Simulation summary

We ran r2SCAN+rVV10 on the etch step (*O)3Si(CH3) + HCl(g) → (*O)2SiCl(CH3) + *OH (HCl breaking the Si-O back bond) on amorphous SiO₂ with a surface Si-CH₃ density of 4.1 nm⁻² (four-coordinate Si site, Si-O = 1.62/1.64/1.67 Å and Si-C = 1.85 Å in the initial state, 1.62 Å bond dissociates, 1.45 nm² periodic cell) (remark: not checked against measurements; one patch of a glass that a learned potential made; one site of one small amorphous model) and found that its adsorption energy ΔE_ads of the unreacted species (more negative = more strongly bound) is -0.32 eV and its reaction energy E_rxn of product formation at the best site located, referenced to infinitely separated reactants is -1.59 eV.
When the gas-phase reaction SiF3(O2CH) → SiHF3 + CO2 is calculated with PBE0-D3(BJ), the transition-state imaginary wavenumber (magnitude) is 509 cm⁻¹, the length of the C-H bond being cleaved at the first-order saddle point is 1.469 angstrom, the length of the Si-O bond being cleaved at the first-order saddle point is 1.923 angstrom and the Si-H distance of the forming bond at the TS is 1.625 angstrom.
When the gas-phase dissociative electron attachment e⁻ + CrO2(NH2)2 → CrO(NH2)2 + O⁻ is calculated with r2SCAN-D4//ωB97X-D3(BJ) (remark: not checked against measurements; the double hybrid and the other functionals disagree; a structure keeps a stray imaginary mode), the Eth (thermochemical, 0 K) is 3.95 eV.
When F on O's site in alpha-Al2O3 (space group R-3c) (charge 0, spin 1/2, about C2 symmetry, nucleus: O with 4 Al at 1.86 to 1.99 Å, 1.89 Å from the atom with the most spin, mean of 2 alike) is calculated with r2SCAN on HSE06 geometries (remark: this charge is never the stable one; in a test radical the isotropic part was over 25% off the all-electron value), the ¹⁷O Fermi contact term is -41.0 MHz and the ¹⁷O anisotropic HFCC A_aniso (A∥ = A_iso + 2A_aniso) is -1.95 MHz.
When Mo(cyclo[CCHCHCHCHCH])(C6H6) adsorbed on Mo(110) precovered with 11.4 O per nm² (surface cell area 1.75 nm²) is calculated with optB88-vdW//rev-vdW-DF2 (remark: the same calculation in rev-vdW-DF2 missed its lab check on clean surfaces; the layer rearranges into a higher form than its reference, and a lower one may exist; the layer has a lower arrangement that the search missed; it binds differently on the clean surface), the coverage-induced change in adsorption energy from the clean surface (positive if weaker) is 1.82 eV.
We ran transition-state theory on r2SCAN+rVV10 on the reaction [C4H11N]* + HfCl4 → [C4H11N]·HfCl4* at a full inhibitor layer of butylamine (bound by BuNH2 → C4H11N*; 1.7 per nm²) on NH₂/NH-terminated amorphous Si₃N₄ (4.3 NH₂/nm², 4.3 NH/nm²) (1.16 nm² supercell, gas pressure 10 Pa) (remark: not checked against measurements; an unconfirmed saddle; its edge-sharing tetrahedra may be unusually reactive; one patch of a glass that a learned potential made; the product can fall back, so it assumes a further step that takes 1 s; the reference layer relaxed to a lower form; the separated products may be too high; the slab has a lower form; with estimated vibrations) and found that its log10 of the site-normalized net reaction rate in s⁻¹ at 150 °C, with competing channels neglected is -9.9, its log10 of the site-normalized net reaction rate in s⁻¹ at 250 °C, with competing channels neglected is -8.0 and its log10 of the site-normalized net reaction rate in s⁻¹ at 350 °C, with competing channels neglected is -6.7.
When the SiFI₂* → SiFI* + I* step on the Si-terminated IrSi(011) slab (axes b < a < c) is calculated with RPBE//rev-vdW-DF2 (remark: not checked against measurements), the ΔE_rxn (species adsorbed separately) is -0.74 eV.
We ran harmonic transition-state theory on RPBE//rev-vdW-DF2 on the reaction NbCp(CO)2* → Nb(CO)2* + (Cp)* on Si-terminated NbSi2(10-12) (remark: a much lower path may exist; DFT didn't follow the whole path) and found that its base-10 logarithm of the forward reaction rate constant in s⁻¹ at 200 °C is -5.5, its base-10 logarithm of the forward reaction rate constant in s⁻¹ at 300 °C is -1.9, its base-10 logarithm of the forward reaction rate constant in s⁻¹ at 400 °C is 0.7 and its 300 °C reverse rate constant per site at unit coverages, log10(k/s⁻¹) is 0.0.
When O in place of one Si atom in the top plane of the Ru/Si-terminated CsCl-type RuSi(110) surface (O displaced from the lattice site after relaxation) is calculated with RPBE on rescaled rev-vdW-DF2 geometries (remark: the same calculation in rev-vdW-DF2 missed its lab check on pure metals; metastable, as the impurity lies lower away from the site), the O-for-Si substitutional energy with μ(O) = E(H₂O, gas) − E(H₂, gas) and μ(Si) = E(solid Si) per atom is 2.27 eV and the segregation energy ΔE_seg referenced to a like site 4.2 Å beneath the surface (negative values favour this site) is -1.58 eV.
When the vacancy-Si pair (Va_C–Si_C) in 4H-silicon carbide (4H polytype, charge -1, spin 1/2, on the quasi-cubic site of C and the quasi-cubic site of C, about C1 symmetry, nucleus: C with 4 Si at 1.86 to 1.90 Å, 4.79 Å from the atom with the most spin) is calculated with r2SCAN on HSE06 geometries, the atomic spin population (Voronoi partitioning) is 0.019 electrons.
We ran r2SCAN+rVV10 on a regular Hf-O bond near the interface of amorphous HfO2 on amorphous InGaZn4O7 (1.7 Å into the amorphous HfO2 from interface 2, total charge 0, reaction: Hf-O + H2 → Hf-H + H-O) (remark: one path at one site in one model; not checked against measurements) and found that its forward barrier height is 0.31 eV, its reverse activation energy is 0.57 eV and its reaction energy, ΔE is -0.26 eV.
When Ti(N(CH3)2)2(HCl)(NH2)Cl adsorbed on N/Ti-terminated TiN(100) is calculated with rev-vdW-DF2, the nearest-neighbour Ti_ads–N_surf distance is 1.96 angstrom, the shortest bond between an Ti atom of the adsorbate and an Ti atom of the surface is 2.94 angstrom, the nearest-neighbour N_ads–Ti_surf distance is 2.17 angstrom, the nearest-neighbour Cl_ads–Ti_surf distance is 2.60 angstrom, the d_max(Ti-N) within the adsorbate is 2.20 angstrom and the intramolecular C–N bond length of the adsorbed species is 1.47 angstrom.
We ran LC-ωPBE-D3(BJ)/SMD//B3LYP-D4 on the aqueous cleavage of the Ga-As bond of GaCl2(H2O)-AsH2 (a cluster model of GaAs) by OH⁻ (3 further explicit waters, etchant at 1 mol/L, hydrolysis) (remark: this method missed its lab check; the change with temperature is unreliable; the metal has fewer neighbors than in many solids, so may react far more easily than its film; the metal may hold too few waters; ωB97M-V's barriers on metals are below measured ones) and found that its log10 of the reaction rate per bond in 1/s from the Eyring equation at 80 °C with 1 M etchant is -3.6.
When one H2O molecule in InGaZnO₄ in the amorphous state (guest in the most stable position of one cell, its centre 2.05 Å from the nearest atom of the empty glass, nearest guest–host pair H–O at 1.31 Å) is calculated with rev-vdW-DF2 on r2SCAN+rVV10 geometries (remark: not checked against measurements; a learned potential made the glass; bonds of the glass change; for the intact gas, which may also react with the glass), the solution energy E_sol (gas-phase reference, negative = bound) is -0.19 eV.
We ran HSE06 ΔSCF on r2SCAN geometries on the N-Al pair (N_O–Al_Hf) in monoclinic hafnium dioxide (space group P2₁/c, no. 14) (charge +2, on the O site with 3 Hf at 2.04 to 2.14 Å, atom: Hf with 6 O at 2.03 to 2.22 Å and 1 N at 2.43 Å, 2.2 Å from the defect) (remark: such values missed their lab check, which had only other elements; the frozen core may make Hf's shifts 10 to 20% too large) and found that its ΔEB(Hf 4f) relative to the perfect crystal is 0.49 eV.
When wurtzite Al0.75Sc0.25N with O on 6.25% of the anion sites and compensating vacancies on 2.08% of the cation sites ((0001) film at +2% biaxial strain, one quasi-random Al35Sc12N45O3 cell) is calculated with r2SCAN+rVV10, the ECN(O) is 2.7 and the average bond length of O is 1.881 angstrom.